DFT results

compound; space group; case; theory; remark; substitution energy [eV]
Mg3YCu8; Cm; nickel-on-copper substitution (Ni_Cu) (site 1 of 4), site fraction 1/24; DFT-HSE06; doubtful: it includes the strain energy of another functional's geometry; -0.16
MgCr4S8; R-3m; titanium-on-chromium substitution (Ti_Cr) (site 2 of 2), site fraction 1/8; r²SCAN+rVV10; -; -2.10
CaPt2AuO6; C2/m; boron-on-oxygen substitution (B_O) (3-fold site), site fraction 1/18; DFT-HSE06; doubtful: it includes the strain energy of another functional's geometry; 0.64
Cd4Hg3Te7; C2; S substituting for Te (site 5 of 7), 1 in 14; vdW-DF-C09; doubtful: it includes the strain energy of another functional's geometry; -0.65
NbPt9Zn2; P4/mmm; aluminum-on-zinc substitution (Al_Zn), site fraction 1/4; N12; -; -1.32
ordered MgSnP0.5As1.5; C2; nitrogen-on-phosphorus substitution (N_P), site fraction 1/4; DFT (LDA); doubtful: it includes the strain energy of another functional's geometry; 0.17
FeSi-type RuSi; P213; Li substituting for Ru, 1 in 16; PET-OMat-S (machine-learned potential); -; 0.30
Ti2CN; P-1; phosphorus-on-carbon substitution (P_C) (site 1 of 2), site fraction 1/6; MS-PBEl; doubtful: it includes the strain energy of another functional's geometry; 1.94
As2Se3; C2/m; boron-on-arsenic substitution (B_As) (6-fold site), site fraction 1/12; DFT (LDA); doubtful: it includes the strain energy of another functional's geometry; 1.22
Hf5Al11; P4mm; tin-on-aluminum substitution (Sn_Al) (site 2 of 7), site fraction 1/22; DFT-r2SCAN; -; 0.98
Ca2PdZn4Si3; P-4m2; Cd substituting for Ca, 1 in 8; DFT-HSE06; -; 2.30
La2ScIr4Sb3; C222; Cu substituting for Ir (site 1 of 3), 1 in 12; SevenNet-0 (machine-learned potential); -; 0.41